DFT results

CoPdTe6 [P-1] was studied in DFT (r2SCAN), where its ρλ along the worst axis equals 34.5 ×10⁻¹⁶ Ω m².

MnCoGa2 [I4/mmm] was studied in DFT (r2SCAN), where its ρλ along the worst axis equals 46.7 ×10⁻¹⁶ Ω m².

Within DFT (r2SCAN), Sc2Mg2C [R-3m] is found to have a ρλ along the worst axis of 118 ×10⁻¹⁶ Ω m².

(O2)RhF6 [P-1] was studied in r2SCAN+rVV10, where its ρλ along the worst axis equals 450 ×10⁻¹⁶ Ω m² and its degree of spin polarization of the current equals -100 %.

Within DFT (r2SCAN), Ba3Sr2Pt [Immm] is found to have a ρλ along the worst axis of 74.1 ×10⁻¹⁶ Ω m².

Within DFT (r2SCAN), ZrTiNb [I2_12_12_1] is found to have a ρλ along the worst axis of 20.5 ×10⁻¹⁶ Ω m².

Within r2SCAN+rVV10, Ba6AsN [C2/m] is found to have a ρλ along the worst axis of 563 ×10⁻¹⁶ Ω m² and a degree of spin polarization of the current of 97 %.

Within DFT (r2SCAN), CoPt2 [Pnma] is found to have a ρλ along the worst axis of 16.9 ×10⁻¹⁶ Ω m² and a degree of spin polarization of the current of 37 %.